Calculated properties

* monoclinic Hf0.5Zr0.5O2, space group P21/c, doped with praseodymium (12.5% of cation sites) and containing 3.12% compensating oxygen vacancies, stress-free, one quasi-random Hf14Zr14Pr4O62 cell: DFT-HSE06 ⟨ε^S⟩, static relative permittivity 18.9, minimum principal value of the static relative permittivity tensor at fixed strain 16.4, median principal value of the static relative permittivity tensor, constant strain 19.3, highest principal component of the static clamped-strain permittivity 20.9
* rutile TiO2 with 1 Ti replaced by Er and 1 interstitial hydrogen in a supercell of 16 formula units, lowest arrangement found, stress-free, space group P1, the ideal rutile cell's axes a ≤ b, single domain at 0 K and fixed strain: DFT-PBEsol (remark: the same calculation in r2SCAN+rVV10 missed its lab check; the rutile cell can't hold a distortion that may lower it; the cell is polar, so this may be a frozen ferroelectric's response; undoped rutile TiO2 comes out much too soft) mean static relative permittivity 248, static relative permittivity along the a axis 180, total (electronic + ionic) dielectric constant along b 238, ε_c(0) 327
* polar orthorhombic Hf0.75Zr0.25O2 (space group 29) with cation-site Ga at 12.5% and compensating O vacancies on 3.12% of the O sublattice, stress-free, one quasi-random Hf21Zr7Ga4O62 cell: DFT-PBEsol ⟨ε^S⟩, static relative permittivity 24.3, static relative permittivity ε_r along the long axis a at constant strain 20.3, static dielectric constant along b at fixed strain 25.3, ε_33^S (static, polar axis c) 27.4
* perovskite KTaO3 with 1 Na for K in 8 formula units, stress-free, space group Pm-3m, pseudocubic axes a ≤ b ≤ c, single domain at 0 K and fixed strain: r2SCAN+rVV10 with PBEsol's Born charges and ε∞ (remark: this method missed its lab check; its force constants are noisier than usual; the soft mode is very sensitive to the pseudopotentials) mean static relative permittivity 274, static relative permittivity along the a axis 274, total (electronic + ionic) dielectric constant along b 274, ε_c(0) 274
* polar orthorhombic (Pca21) HfO2 with La on 12.5% of the cation sites and compensating vacancies on 3.12% of the O sites, with the dopants filling adjacent cation planes in turn, normal to the polar phase's b axis, stress-free, Hf28La4O62 cell: DFT (LDA) ⟨ε^S⟩, static relative permittivity 26.2, static relative permittivity ε_r along the long axis a at constant strain 22.4, static dielectric constant along b at fixed strain 23.8, ε_33^S (static, polar axis c) 32.3
* monoclinic ZrO2, space group P21/c, doped with yttrium (12.5% of cation sites) and containing 3.12% compensating oxygen vacancies, clamped to the polar phase's (001) plane at -2% biaxial strain, in its own lowest orientation, one quasi-random Zr28Y4O62 cell: DFT-r2SCAN (remark: not checked against measurements) ⟨ε^S⟩, static relative permittivity 18.9, out-of-plane static permittivity at fixed strain, long axis along the film normal and twofold axis in plane 16.7, average high-frequency dielectric constant ε_∞ 4.70, minimum principal value of the static relative permittivity tensor at fixed strain 16.5, median principal value of the static relative permittivity tensor, constant strain 19.6, highest principal component of the static clamped-strain permittivity 20.5
* perovskite-phase SrHfO3 with Cd occupying 1 of the Sr sites in 8 formula units, stress-free, space group P-4m2, pseudocubic axes a ≤ b ≤ c, single domain at 0 K and fixed strain: r2SCAN+rVV10 with PBEsol's Born charges and ε∞ (remark: this method missed its lab check) mean static relative permittivity 34.6, static relative permittivity along the a axis 34.2, total (electronic + ionic) dielectric constant along b 34.2, ε_c(0) 35.3
* tetragonal (P42/nmc) Hf0.75Zr0.25O2 with Mg on 6.25% of the cation sites and compensating vacancies on 3.12% of the O sites, stress-free, one quasi-random Hf23Zr7Mg2O62 cell: r2SCAN+rVV10 (remark: this method missed its lab check; the tetragonal cell is distorted, and is tetragonal only on average) ⟨ε^S⟩, static relative permittivity 29.0, minimum principal value of the static relative permittivity tensor at fixed strain 19.7, median principal value of the static relative permittivity tensor, constant strain 30.1, highest principal component of the static clamped-strain permittivity 37.2
* perovskite SrHfO3 with 1 In for Hf and 1 Nb for Hf in 8 formula units, lowest arrangement found, stress-free, space group P-1, pseudocubic axes a ≤ b ≤ c, single domain at 0 K and fixed strain: r2SCAN+rVV10 with PBEsol's Born charges and ε∞ (remark: this method missed its lab check) mean static relative permittivity 31.9, static relative permittivity along the a axis 35.0, total (electronic + ionic) dielectric constant along b 33.8, ε_c(0) 27.0
* tetragonal (P42/nmc) HfO2 with Ca on 6.25% of the cation sites and Ta on 12.5% of the cation sites, stress-free, one quasi-random Hf26Ta4Ca2O64 cell: DFT-HSE06 (remark: the same calculation in r2SCAN+rVV10 missed its lab check; the tetragonal cell is distorted, and is tetragonal only on average) ⟨ε^S⟩, static relative permittivity 38.4, minimum principal value of the static relative permittivity tensor at fixed strain 17.8, median principal value of the static relative permittivity tensor, constant strain 43.9, highest principal component of the static clamped-strain permittivity 53.4
* polar orthorhombic (Pca21) Hf0.25Zr0.75O2 with Ba on 3.12% of the cation sites and compensating vacancies on 1.56% of the O sites, stress-free, one quasi-random Zr24Hf7BaO63 cell: r2SCAN+rVV10 ⟨ε^S⟩, static relative permittivity 24.4, static relative permittivity ε_r along the long axis a at constant strain 21.3, static dielectric constant along b at fixed strain 25.5, ε_33^S (static, polar axis c) 26.4
* perovskite CaTiO3 with 1 Ga for Ti and 1 Ta for Ti in 8 formula units, lowest arrangement found, stress-free, space group P1, pseudocubic axes a ≤ b ≤ c, single domain at 0 K and fixed strain: DFT (LDA) (remark: the same calculation in r2SCAN+rVV10 missed its lab check; functionals disagree over twofold along one direction; the cell is polar, so this may be a frozen ferroelectric's response; r2SCAN+rVV10 overestimates undoped CaTiO3's permittivity) mean static relative permittivity 169, static relative permittivity along the a axis 171, total (electronic + ionic) dielectric constant along b 180, ε_c(0) 158